Simulation summary

formula  space group  system  theory  remark  result
lanthanum disilicate  #12  (110) slab, 17.0 Å film  HISS  -  calculated lowest direct bandgap 6.055 eV
Ti₈C₃N₄  #12  neutral Vac_Ti (next to 3 C and 2 N), 30-atom cell, from the pure elements  PET-OMAD-S (machine-learned potential)  -  formation enthalpy 5.71 eV
InAl4AsSb2P2  Imm2  -  PET-OMat-S (machine-learned potential)  -  E_form -0.31 eV atom⁻¹
KPbP  P63mc  (11-20) surface, 8.3 Å film  r2SCAN  -  specific surface energy 0.48 J m-2
MgTaNi₂ intermetallic  #123  (110) slab, 4.3 Å film  PBEsol  -  electron work function 4.21 eV
Li₂MgIn intermetallic  #225  (110) slab, 14.1 Å film  HSE12s+SOC  doubtful: it includes the strain energy of another functional's geometry  specific surface energy 0.71 J m-2
Ga7P3As4  R3  -  r2SCAN  -  calculated largest spacing between adjacent energy levels near the Fermi level 1.529 eV; calculated HOMO-LUMO gap 1.529 eV
Mn3Co4Al  I4/mmm  neutral Mn-on-Co antisite, 32-atom cell  r2SCAN  doubtful: the result may have an error that comes from the set-up or the analysis  average outward displacement of the defect's nearest neighbors 0.036 Å